DFT results

Within r2SCAN+rVV10, the band of the O-C stretch of CH3 bonded to O (mixed with the Hf-O stretch of O bonded to C and Hf; the higher in wavenumber of 2 such; one mode per cell) at the reacting site after the step O-Hf(OMe)3* + H2S → O-Hf(OMe)2(SH)* + MeOH (earlier: Hf(OMe)4 monomer binds at O-H and loses OMe as MeOH) on alpha-cristobalite SiO2 (101) surface carrying 4.9 × 10¹⁴ single silanols/cm² (1.6 nm² supercell) (remark: the product may have lower forms) is found to have an average bond length for the stretching mode of 1.397 Å, a longitudinal Cartesian force constant between the bonded atoms of 23.0 eV/Å² and a weight of the assigned motion in the band of 76 %.